DFT results

Q: What does DFT-HSE06 give for a neutral Sn-site vacancy in Au2In6Sn (P-3m1, No. 164) (supercell of 36 atoms)?
A: The density of states within about 0.4 eV of the Fermi level is 0.344 states/eV per atom.

Q: What does rMS-RPBEl give for Ni6ZnAl8 (R-3, No. 148)?
A: The density of states within about 0.4 eV of the Fermi level is 0.319 states/eV per atom.

Q: What does DFT-HSE06 give for MnFeSi2 (Fm-3m, No. 225)?
A: The density of states within about 0.4 eV of the Fermi level is 0.477 states/eV per atom.

Task: estimate the DFT (LDA) result for a neutral Si interstitial in IrPtSi (F-43m, No. 216) (supercell of 48 atoms).
Answer: density of states within about 0.4 eV of the Fermi level 0.241 states/eV per atom

Q: What does DFT-r2SCAN give for Ta7W5 (Cmmm, No. 65)?
A: The density of states within about 0.4 eV of the Fermi level is 0.792 states/eV per atom.

Task: estimate the rVV10 result for a neutral Mo-site vacancy (next to 6 S) in MoVS3Se (P3m1, No. 156) (supercell of 36 atoms).
Answer: density of states within about 0.4 eV of the Fermi level 0.314 states/eV per atom, spin polarisation near the Fermi level -26.94 %, net spin moment of the cell 5.243 μB and largest spin moment on one atom 0.814 μB

Q: What does DFT-PBEsol give for Sc4RuAg (P4/mmm)?
A: The density of states within about 0.4 eV of the Fermi level is 1.223 states/eV per atom.

Task: estimate the DFT (LDA) result for a neutral Zn-site vacancy in Y3PdZn3Si2 (P31m, No. 157) (supercell of 27 atoms).
Answer: density of states within about 0.4 eV of the Fermi level 0.445 states/eV per atom

Q: What does DFT-HSE06 give for RhGa3 (P4_2/mnm, No. 136)?
A: The density of states within about 0.4 eV of the Fermi level is 0.154 states/eV per atom.

Task: estimate the DFT (LDA) result for GeSi3C3Sn (P1).
Answer: density of states within about 0.4 eV of the Fermi level 0.129 states/eV per atom

Q: What does DFT-HSE06 give for a neutral Ti-site vacancy (next to 2 Al and 10 Ti) in Ti7Al (Fm-3m, No. 225) (supercell of 32 atoms)?
A: The density of states within about 0.4 eV of the Fermi level is 0.959 states/eV per atom.

Q: What does HSE12s give for a neutral Si vacancy (6-fold site) in Sc2Cu2Si3 (P21/m) (28-atom cell)?
A: The density of states within about 0.4 eV of the Fermi level is 0.267 states/eV per atom.

Q: What does DFT-HSE06 give for Se substituting for P in SrMgPd5P2 (P4/mmm) (1 in 8)?
A: The density of states within about 0.4 eV of the Fermi level is 0.246 states/eV per atom.

Task: estimate the HSEsol result for a substitutional Cu impurity at the Ni site in InNiSn (F-43m, No. 216) (1 of 8 replaced).
Answer: density of states within about 0.4 eV of the Fermi level 0.295 states/eV per atom

Q: What does DFT-r2SCAN give for MgMn2Pd5 (I4/mmm, No. 139)?
A: The density of states within about 0.4 eV of the Fermi level is 0.312 states/eV per atom and the largest spin moment on one atom is 4.200 μB.

Q: What does DFT-r2SCAN give for TaNb3W5 (Imm2, No. 44)?
A: The density of states within about 0.4 eV of the Fermi level is 0.631 states/eV per atom and the energy of mixing from Nb4W5 and Ta4W5 in the I4/mmm structure is 0.239 meV/atom.